{"compound": "Li3Mg2SbO6", "space_group": "No. 12", "method": "r²SCAN", "valence-band separation E_v1 − E_v2 [eV]": 0.05}
{"compound": "NaAl(SO4)2", "space_group": "No. 12", "method": "r²SCAN", "valence-band separation E_v1 − E_v2 [eV]": 0.27}
{"compound": "0D Cs3Sb2I9", "method": "r²SCAN+rVV10", "valence-band separation E_v1 − E_v2 [eV]": 0.00}
{"compound": "C17H13N3O", "space_group": "No. 2", "method": "r²SCAN+rVV10", "valence-band separation E_v1 − E_v2 [eV]": 0.00}
{"compound": "C7H4N4O3Zn", "space_group": "No. 14", "method": "r²SCAN+rVV10", "valence-band separation E_v1 − E_v2 [eV]": 0.00}
{"compound": "Zn4(C2O4)(PO4)2·2H2O", "space_group": "No. 14", "method": "r²SCAN+rVV10", "valence-band separation E_v1 − E_v2 [eV]": 0.00}
{"compound": "C3HO6Tb", "space_group": "Pnma", "method": "r²SCAN+rVV10", "valence-band separation E_v1 − E_v2 [eV]": 0.00}
{"compound": "KNO2", "space_group": "No. 14", "method": "r²SCAN", "valence-band separation E_v1 − E_v2 [eV]": 0.00}